DFT results

manganese disulfide, atomically thin sheet, bilayer, one layer rotated by 180°, S directly above Mn / PBE+D3(BJ) / theoretical VBM–CBM gap 0.00 eV
Be₂YNbSiGe (P3̄m1), 2:2 superlattice / PBE / volume 15.3 Å³ per atom
CoNiGe₄ (R3̄m) / MACE-MPA-0 (machine-learned potential) / shear modulus (VRH average) 40.85 GPa / VRH Young's modulus 110.4 GPa / c11 175.2 GPa / c12 96.79 GPa / c13 98.16 GPa / c33 179.4 GPa
Zr₂SnSiO₈ (I4̄m2) / MACE-MPA-0 (machine-learned potential) / ΔE_f -2.82 eV/atom
La2MnCoSi2 (P-4m2) / PBEsol (remark: doubtful: the average over energy may be far from the value at the Fermi level itself, and can even change the other way) / D(E) averaged from about 0.4 eV below to about 0.4 eV above E_F 0.852 states/eV per atom
MnBi₂Te₄, atomically thin sheet, 180°-twisted bilayer, Te-on-Te stacking / PBE+D3(BJ) / ionisation energy 4.53 eV
ZrTiCl₈ (P2), 1:1 superlattice / LDA / ΔE_f -1.95 eV/atom
MoSTe, atomically thin sheet, two stacked monolayers, same orientation, sulfur over hollow sites / optB88-vdW / adhesion energy between the two layers 0.455 J m⁻²
CsCuS2 (Cmcm) / revPBE / theoretical VBM–CBM gap 0.97 eV
PtPdTe₂SeS (Pm), 2:2 superlattice / PBE+D3(BJ) / ΔE_f -0.36 eV/atom
PtCoSi₂ (Pmc2₁) / PBE / volume 13.5 Å³ per atom
AlGaB₄N₆ (Pm), 1:1 superlattice / r2SCAN / average distance d_avg from Al to the 4 nearest atoms 1.798 Å / average distance d_avg from Ga to the 4 nearest atoms 1.849 Å
AuNiPdGe (P3m1) / AM05 (remark: doubtful) / D(E) averaged from about 0.4 eV below to about 0.4 eV above E_F 0.667 states/eV per atom
MgZnO₂ (P3m1) / SevenNet-0 (machine-learned potential) / volume 12.3 Å³ per atom
Ni₃Sn₂Sb₂ (Cm) / r2SCAN / D(E) averaged from about 0.4 eV below to about 0.4 eV above E_F 0.393 states/eV per atom
MgNb₃ (Pm3̄n) / PBE (remark: doubtful: the average over energy may be far from the value at the Fermi level itself, and can even change the other way) / D(E) averaged from about 0.4 eV below to about 0.4 eV above E_F 1.363 states/eV per atom
ZrSnSi₄C₂Ge₄ (Pmm2), 1:1 superlattice / PBEsol / ΔE_f 0.23 eV/atom
Pb₂GeSn (P3m1) / PBE / theoretical VBM–CBM gap 0.00 eV
CdSiSeTe2, sheet, two layers, turned 180°, Te over Te / rSCAN (remark: doubtful) / vacuum work function 4.69 eV
CsAgO (Cmcm) / PBEsol (remark: doubtful) / electron effective mass m* 1.05 m_e
Ga₂TeSe, atomically thin sheet, bilayer, one layer rotated by 180°, Se directly above Ga / PBE+D3(BJ) / adhesion energy between the two layers 0.297 J m⁻²
NbS2, sheet, two layers, turned 180°, S over Nb / rev-vdW-DF2 / D(E) averaged from about 0.2 eV below to about 0.2 eV above E_F 0.908 states/eV per atom / adhesion energy between the two layers 0.380 J m⁻²
TiWV2O8 (P2), 1 + 1 superlattice / WC / magnetic moment per atom 0.33 μB/atom
V₃Mn₃SnPb (P6̄m2), 1:1 superlattice / PBEsol / volume 14.4 Å³ per atom